crystal	space group	theory	result
KLi3Zr2Br12	C2	DFT-HSE06	calculated energy gap 3.91 eV
BeCO3	Pma2	DFT-r2SCAN	calculated smallest valence-to-conduction band separation at the same k-point 6.63 eV
FeZrF6	Immm	r2SCAN+U	total magnetic moment per atom 0.00 Bohr magnetons per atom
MoIr6Sn	P-6m2	DFT-PBE	calculated energy gap 0.00 eV